First-principles data

formula	case	method	remark	initial-state gallium 1s core-electron binding energy minus its mean value in the film without defects [eV]	Ga 1s binding energy shift in the initial-state approximation, relative to the same atom without the defect [eV]
non-crystalline Ga-Zn oxide of metal composition Ga:Zn = 2:1	Ga atom (bonded to 4 O; 3.07 Å from the defect) at interstitial H (charge -1; as a hydroxyl; nearest metals Ga at 2.5 Å, Ga at 2.5 Å, Zn at 2.6 Å, Zn at 2.7 Å and Ga at 3.1 Å)	r2SCAN	not checked against measurements; a learned potential made the glass; metals trap two of the electrons, and in HSE06 such forms are almost never as stable as charge +1; includes a lasting rearrangement of the glass; without the cell's charged background, about 0.2 eV higher per unit of positive charge; with the core hole its sign may differ	0.24	0.04